We ran hybrid DFT (HSE06) on an O-vacancy complex with 2 N in place of 2 neighboring O, near the interface between amorphous HfO2 and the amorphous In2O3 beneath it (d_int = 0.0 Å (in a-HfO2, from interface #1)) (remark: one site in one model; a metastable level; involves a charge at which two N have bonded as N2 or its anion; the defect moves or rebonds away from this site; includes a wider rearrangement of the stack; an unsure charge correction; this method missed its lab check) and found that its (+4/+3) charge transition level above the a-In2O3 VBM is 1.79 eV.